{"formula": "O vacancy near the amorphous SiO₂/amorphous InGaZnO₄ interface (model 2)", "case": "a-InGaZnO₄ side of interface 1, d = 3.2 Å", "xc": "HISS", "remark": "one site in one model; shallow levels aren't counted; the defect moves or rebonds away from this site; a lower structure may be missing", "most stable charge state over the full E_F range of the a-InGaZnO₄ bandgap [e]": 2}